Relaxed structures from a DFT study of these cases:
- the reaction Cu* + Cl* + CH3OH(g) → Cu(OCH3)* + HCl(g) at a top Cu atom (originally bonded to 3 Cl) on CuCl(110)
- the reaction Cu(OCH3)* → Cu vacancy + Cu(OCH3)(g) at a top Cu atom (originally bonded to 3 Cl) on CuCl(110)
- the reaction Cu* + Cl* → Cu vacancy + CuCl(g) at a top Cu atom (originally bonded to 3 Cl) on CuCl(110)
- the reaction Cu* + Cl* + CH3OH(g) → Cu vacancy + Cu(OCH3)(g) + HCl(g) at a top Cu atom (originally bonded to 3 Cl) on CuCl(110)
- the etch reaction CuCl(s) + CH3OH(g) → Cu(OCH3)(g) + HCl(g) of bulk CuCl (F-43m)
- a top Cu atom (originally bonded to 3 Cl) carrying 1 OCH3 (the surface has 1 Cl fewer) on CuCl(110)

They can include metastable forms and reference structures, such as a clean host or a free molecule. Learned potentials proposed many of the starting structures, and made any amorphous part.

A slab (CCl39Cu40H3O), relaxed in r2SCAN+rVV10 with the first 32 atoms held:
84
Lattice="13.0353 0 0 -4.3451 12.2898 0 0 0 27.5" pbc="T T F"
Cl 12.092 0.632 6
Cl 7.573 3.756 6.148
Cl -0.889 9.803 6.06
Cl 0.627 3.82 6.333
Cl 3.107 6.953 6.313
Cl 5.099 0.715 6.448
Cl 9.608 7.147 6.45
Cl 5.309 10.296 6.463
Cu 8.016 5.711 7.099
Cu 1.366 5.764 7.077
Cu 10.294 0.225 7.222
Cu 11.758 2.483 7.181
Cu 5.871 2.699 7.224
Cu 3.611 8.974 7.188
Cu -2.691 9.455 7.328
Cu -1.094 11.67 7.266
Cu 2.145 3.43 7.918
Cu 6.045 8.844 7.964
Cu 6.531 0.424 8.143
Cu -1.965 7.074 8.071
Cl 1.945 0.923 8.221
Cl 4.275 4.064 8.2
Cu 4.342 6.754 8.201
Cu 12.612 0.35 8.257
Cu 8.169 3.28 8.26
Cl 10.572 4.003 8.264
Cu -0.366 9.421 8.283
Cl 8.449 10.142 8.255
Cl 1.986 10.181 8.281
Cl 8.697 0.835 8.622
Cl 6.624 6.789 8.587
Cl 0.17 7.002 8.607
Cu 11.771 2.781 9.717
Cu 5.526 2.87 9.713
Cu 3.295 8.99 9.701
Cu -1.213 12.168 9.848
Cu -3.17 9.391 9.859
Cl 0.94 3.767 10.012
Cl 5.417 9.926 10.126
Cl 5.348 0.668 10.232
Cl 9.884 7.002 10.194
Cl 3.245 6.815 10.292
Cl 11.846 0.634 10.378
Cl 7.582 3.804 10.374
Cl -1.013 9.951 10.413
Cu 1.074 5.956 10.729
Cu 5.27 12.118 10.741
Cu 7.908 6.054 10.784
Cl 4.156 3.701 11.711
Cl 2.197 0.834 11.907
Cl 11.053 3.891 11.92
Cl 2.331 9.959 11.918
Cl 8.654 10.011 11.941
Cu 1.673 3.432 12.103
Cl 6.37 7.03 12.19
Cu 6.306 9.532 12.17
Cl 8.416 0.857 12.331
Cu 10.546 6.302 12.293
Cl -0.137 7.047 12.309
Cu 1.766 12.136 12.438
Cu 0.126 0.355 12.462
Cu 8.981 4.106 12.509
Cu 4.05 5.788 12.473
Cu 0.24 9.825 12.617
Cu 5.878 3.811 12.984
Cu 1.566 5.805 13.23
Cu 9.704 8.588 13.25
Cu -0.55 2.69 13.314
Cu 8.199 6.407 13.297
Cu 3.991 9.333 13.276
Cu 5.375 11.633 13.266
Cu -0.601 12.075 13.409
O 7.527 4.307 13.748
Cl 11.657 0.724 14.027
Cl 5.307 1.226 14.005
Cl 3.262 7.155 14.02
Cl -1.439 10.079 14.014
Cl 1.173 3.801 14.242
Cl 5.829 9.799 14.432
Cl 9.991 6.824 14.54
H 7.884 2.681 15.015
C 7.817 3.77 15.056
H 8.765 4.18 15.413
H 7.022 4.056 15.747

A slab (CCl39Cu40H3O), relaxed in r2SCAN+rVV10 with the first 32 atoms held:
84
Lattice="13.0353 0 0 -4.3451 12.2898 0 0 0 27.5" pbc="T T F"
Cl 12.092 0.632 6
Cl 7.573 3.756 6.148
Cl -0.889 9.803 6.06
Cl 0.627 3.82 6.333
Cl 3.107 6.953 6.313
Cl 5.099 0.715 6.448
Cl 9.608 7.147 6.45
Cl 5.309 10.296 6.463
Cu 8.016 5.711 7.099
Cu 1.366 5.764 7.077
Cu 10.294 0.225 7.222
Cu 11.758 2.483 7.181
Cu 5.871 2.699 7.224
Cu 3.611 8.974 7.188
Cu -2.691 9.455 7.328
Cu -1.094 11.67 7.266
Cu 2.145 3.43 7.918
Cu 6.045 8.844 7.964
Cu 6.531 0.424 8.143
Cu -1.965 7.074 8.071
Cl 1.945 0.923 8.221
Cl 4.275 4.064 8.2
Cu 4.342 6.754 8.201
Cu 12.612 0.35 8.257
Cu 8.169 3.28 8.26
Cl 10.572 4.003 8.264
Cu -0.366 9.421 8.283
Cl 8.449 10.142 8.255
Cl 1.986 10.181 8.281
Cl 8.697 0.835 8.622
Cl 6.624 6.789 8.587
Cl 0.17 7.002 8.607
Cu 11.791 2.807 9.724
Cu 5.499 2.932 9.757
Cu 3.288 9.073 9.761
Cu -1.335 12.034 9.821
Cu -3.164 9.408 9.864
Cl 0.996 3.763 10.021
Cl 5.445 9.9 10.14
Cl 5.29 0.694 10.173
Cl 9.846 7.001 10.193
Cl 3.215 6.859 10.257
Cl 11.898 0.652 10.38
Cl 7.574 3.798 10.363
Cl -0.987 9.886 10.434
Cu 5.353 12.103 10.692
Cu 1.066 5.952 10.754
Cu 7.851 6.063 10.777
Cl 2.295 0.746 11.92
Cl 4.319 3.76 11.867
Cl 11.113 3.882 11.913
Cl 8.676 10.014 11.946
Cl 2.3 10.07 11.955
Cu 1.88 3.631 12.071
Cu 6.138 0.22 12.221
Cl 6.305 6.985 12.2
Cu 6.339 9.487 12.194
Cl 8.497 0.892 12.274
Cu 10.168 6.165 12.285
Cl -0.154 7.046 12.321
Cu 9.013 3.714 12.433
Cu 3.969 5.926 12.36
Cu 0.213 0.277 12.463
Cu 0.222 9.482 12.574
Cu 5.907 2.777 13.142
Cu 5.438 11.638 13.222
Cu -0.43 2.66 13.27
Cu 7.828 5.759 13.305
Cu 1.57 5.882 13.267
Cu 9.879 8.718 13.301
Cu 3.976 9.408 13.258
Cu -0.564 11.884 13.27
O 7.534 3.796 13.699
Cl 11.707 0.721 13.977
Cl 3.248 7.227 14.028
Cl -1.334 9.934 14.106
Cl 5.377 0.866 14.239
Cl 1.239 3.815 14.202
Cl 9.592 6.797 14.375
Cl 5.82 9.809 14.427
H 8.19 2.317 15.018
C 7.956 3.385 15.019
H 8.842 3.948 15.324
H 7.149 3.574 15.732

A slab (CCl39Cu40H3O), relaxed in r2SCAN+rVV10 with the first 32 atoms held:
84
Lattice="13.0353 0 0 -4.3451 12.2898 0 0 0 27.5" pbc="T T F"
Cl 12.092 0.632 6
Cl 7.573 3.756 6.148
Cl -0.889 9.803 6.06
Cl 0.627 3.82 6.333
Cl 3.107 6.953 6.313
Cl 5.099 0.715 6.448
Cl 9.608 7.147 6.45
Cl 5.309 10.296 6.463
Cu 8.016 5.711 7.099
Cu 1.366 5.764 7.077
Cu 10.294 0.225 7.222
Cu 11.758 2.483 7.181
Cu 5.871 2.699 7.224
Cu 3.611 8.974 7.188
Cu -2.691 9.455 7.328
Cu -1.094 11.67 7.266
Cu 2.145 3.43 7.918
Cu 6.045 8.844 7.964
Cu 6.531 0.424 8.143
Cu -1.965 7.074 8.071
Cl 1.945 0.923 8.221
Cl 4.275 4.064 8.2
Cu 4.342 6.754 8.201
Cu 12.612 0.35 8.257
Cu 8.169 3.28 8.26
Cl 10.572 4.003 8.264
Cu -0.366 9.421 8.283
Cl 8.449 10.142 8.255
Cl 1.986 10.181 8.281
Cl 8.697 0.835 8.622
Cl 6.624 6.789 8.587
Cl 0.17 7.002 8.607
Cu 11.766 2.78 9.718
Cu 5.522 2.869 9.714
Cu 3.298 8.99 9.701
Cu -1.212 12.169 9.849
Cu -3.17 9.392 9.858
Cl 0.94 3.766 10.013
Cl 5.418 9.926 10.127
Cl 5.35 0.668 10.232
Cl 9.884 7.001 10.195
Cl 3.246 6.815 10.292
Cl 11.848 0.634 10.378
Cl 7.578 3.804 10.371
Cl -1.013 9.951 10.413
Cu 1.074 5.958 10.727
Cu 5.274 12.119 10.74
Cu 7.909 6.052 10.787
Cl 4.154 3.698 11.713
Cl 2.2 0.832 11.907
Cl 11.05 3.889 11.921
Cl 2.329 9.962 11.916
Cl 8.655 10.01 11.944
Cu 1.668 3.436 12.104
Cl 6.372 7.031 12.192
Cu 6.307 9.534 12.172
Cl 8.416 0.859 12.328
Cu 10.545 6.298 12.292
Cl -0.139 7.046 12.309
Cu 1.772 12.141 12.443
Cu 0.131 0.357 12.468
Cu 8.975 4.1 12.505
Cu 4.047 5.788 12.467
Cu 0.241 9.827 12.62
Cu 5.876 3.801 12.986
Cu 1.568 5.806 13.228
Cu -0.549 2.69 13.315
Cu 8.2 6.402 13.299
Cu 9.7 8.583 13.25
Cu 3.989 9.337 13.275
Cu 5.375 11.634 13.265
Cu -0.596 12.078 13.411
O 7.525 4.299 13.75
Cl 11.655 0.725 14.025
Cl 5.308 1.23 14.007
Cl 3.261 7.157 14.016
Cl -1.437 10.083 14.015
Cl 1.171 3.804 14.244
Cl 5.825 9.801 14.433
Cl 9.992 6.822 14.541
H 7.888 2.662 15
C 7.824 3.752 15.052
H 8.777 4.156 15.404
H 7.035 4.032 15.752
